DFT results

GGA-PBEsol predicts that a neutral Mn antisite on the Be site in Be$_{2}$MnCo (Fm$\bar{3}$m, No. 225) (32 atoms/cell) (remark: doubtful) has a density of states N(E) averaged over approximately E$_{F}$ ± 0.4 eV of 0.533 states/eV per atom, a spin polarisation near the Fermi level of -35.62 %, a total magnetic moment per cell of 20.45 μ_B and a highest spin magnetic moment among all atomic sites of 2.633 μ_B.

WC gives Ga substituting for Ge (4-fold site) in LaRhGe$_{3}$ (I4mm, No. 107) (1/15 substitution) a density of states N(E) averaged over approximately E$_{F}$ ± 0.4 eV of 0.322 states/eV per atom.